crystal  case  method  remark  result
reaction Mo(CH2CHCH2)Cp(CO)2* → Mo(CH2CHCH2)Cp(CO)* + CO* on Mo(110) precovered with 4.6 O per nm²  slab area 1.75 × 10⁻¹⁴ cm² per cell  harmonic transition-state theory on RPBE//rev-vdW-DF2  may be too fast, as any rise to the separated fragments isn't counted  log10 k_fwd (s⁻¹) at 200 °C 11.2; log10 k_fwd (s⁻¹) at 300 °C 11.5; log10 k_fwd (s⁻¹) at 400 °C 11.7; base-10 logarithm of the reaction probability per incident gas molecule at 300 °C, if not blocked by the layer 0.0
amorphous Si28B24N54C8H10 cell representing SiBCN with 8 at.% H  reaction Si-C + H2 → Si-H + H-C of one molecule with one Si-C bond, a single typical 1.9 Å bond between the attacked Si (bound to 3 N, 1 C) and the leaving C (bound to 2 B, 2 Si, angles to the bond 99°, 107°, 119°)  transition-state theory on r2SCAN+rVV10  not checked against measurements; the glass is a bond-switching model; other bonds change too; this glass's gap and easiest reactions may be those of defects; no tunnelling or back reaction  log10 of the rate constant in s⁻¹ from the pre-reaction complex at 400 °C -16.8; log₁₀ of the pseudo-first-order rate constant per bond in s⁻¹, in equilibrium with gas at 1 bar and 400 °C -19.7; log10 of the rate constant in s⁻¹ from the pre-reaction complex at 900 °C -5.4; log₁₀ of the pseudo-first-order rate constant per bond in s⁻¹, in equilibrium with gas at 1 bar and 900 °C -8.6
wurtzite GaN alloyed with In at 8.33% of the cation sites  (0001) film, +2% biaxial strain, one Ga44In4N48 SQS, single-domain  r2SCAN+rVV10  this method missed its lab check  out-of-plane d33,f of a substrate-clamped film 3.19 pm/V
Si dangling bond (backed by two Si and one O) with added OH near the interface of HfO2 on Si(001)  0.5 Å below the upper HfO2/Si(001) interface (interface 1), in the Si  HISS  one site in one model; the site was built around H, so may be tight; a lower structure may be missing; not checked against measurements  passivation reaction energy (negative if exothermic) exchanging atoms with O2 molecules and H2 molecules (Fermi level at mid-gap of Si) -5.07 eV; passivation energy with H2O, releasing 1/2 H2 (negative if exothermic, Fermi level at Si midgap) -2.31 eV